| Compound | Case | Method | Remark | Bader charge on the reacting Si atom in the transition state [e] | Bader charge on the reacting H atom in the transition state [e] | Bader charge on the reacting N atom in the transition state [e] |
|---|---|---|---|---|---|---|
| SiO2(101) (α-cristobalite, 4.9 single silanols/nm²) | reaction O-SiH2(NEt2)* + NH2 → O-SiH(NEt2)* + NH3 (hydrogen abstraction by a radical; following O-H* + SiH2(NEt2)2 → O-SiH2(NEt2)* + HNEt2; the grafted Si is bonded to one O of the surface), simulation cell of area 1.63 nm² | r²SCAN+rVV10 | charges from the smooth valence density | 2.81 | -0.43 | -1.01 |